Q: What does r2SCAN+D3(BJ)-ATM give for the (010) surface of La2ScInO6 [P21/c] (11.3 Å film)?
A: The IP is 5.74 eV.

Task: estimate the r2SCAN result for a Se-for-Cl substitution (Se$_\text{Cl}$) in a sheet of ZrBrCl (25% Se) (remark: doubtful).
Answer: IP 4.85 eV

Task: estimate the PBEsol result for the rhombohedral ordered In$_{0.5}$GaAl$_{0.5}$O$_{3}$(11$\bar{2}$0) surface [R$\bar{3}$, no. 148] (7.8 Å film).
Answer: IP 7.29 eV

Task: estimate the PBEsol result for the rhombohedral strontium monouranate(11$\bar{2}$0) surface [R$\bar{3}$m, no. 166] (3.9 Å film).
Answer: IP 4.96 eV

Task: estimate the HSE06+D3 result for a sheet of Sr2CaI6 [C2/m] (2 layers).
Answer: IP 7.44 eV

Task: estimate the LDA result for the monoclinic Ba$_{2}$Sn$_{3}$O$_{8}$(110) surface [C2/m, no. 12] (11.4 Å film).
Answer: IP 5.24 eV

Task: estimate the HSE12 result for a (11$\bar{2}$0) thin film of Rb$_{2}$YScS$_{4}$ (about 8 Å thick, with Na for the outermost Rb).
Answer: IP 5.21 eV

Q: What does PBEsol give for the (010) surface of Sr2ScSbO6 [P21/c] (5.7 Å film)?
A: The IP is 5.03 eV.

Q: What does HISS+SOC give for the monoclinic Sc$_{2}$In$_{3}$GaN$_{6}$(100) surface [C2/m, no. 12] (9.6 Å film)?
A: The IP is 4.66 eV.

Task: estimate the HSE06 result for a neutral missing In atom (V$_\text{In}$) in a sheet of InNbO$_{3}$ (30-atom cell).
Answer: IP 6.08 eV

Q: What does LAK give for a sheet of CrS2 [R3m] (4 layers) (remark: doubtful)?
A: The IP is 5.75 eV.

Task: estimate the LDA result for a (001) film of ScSe2 (about 10 Å thick, with Te for the outermost Se).
Answer: IP 4.48 eV

Task: estimate the r2SCAN result for a nanosheet of silicon monophosphide.
Answer: IP 6.16 eV

Q: What does r2SCAN give for the orthorhombic ordered PbS$_{0.4}$Se$_{0.6}$(001) surface [Immm, no. 71] (10.6 Å film)?
A: The IP is 4.37 eV.

Q: What does vdW-DF-C09 give for the rhombohedral MgLa$_{2}$HfO$_{6}$(11$\bar{2}$0) surface [R$\bar{3}$, no. 148] (11.4 Å film)?
A: The IP is 5.75 eV.

Q: What does HISS give for the monoclinic beryllium diphosphide(001) surface [C2/c, no. 15] (11.2 Å film)?
A: The IP is 5.00 eV.